{"formula": "hydroxylated monoclinic HfO2(-111), with 2.3 terminal OH and 2.3 bridging OH per nm²", "case": "Hf atom (in C8H13HfO; bonded to O and 6 C, and to 2 O of the surface) of the adsorbed product of the step O-H* + Hf(MeCp)2Me(OMe) → O-Hf(MeCp)Me(OMe)* + MeCpH, coverage 0.76 per nm²", "xc": "r2SCAN ΔSCF on r2SCAN+rVV10 geometries", "remark": "its lab check passed, but had no case like this; the product may have lower forms; less sure for a transition metal in a compound", "core-level Hf 4f7/2 binding-energy shift (relative to the substrate's own line) [eV]": -0.31, "initial-state part of the Hf 4f7/2 shift (relative to the substrate's own line) [eV]": -0.25, "final-state (screening) part of the Hf 4f7/2 shift (relative to the substrate's own line) [eV]": -0.06}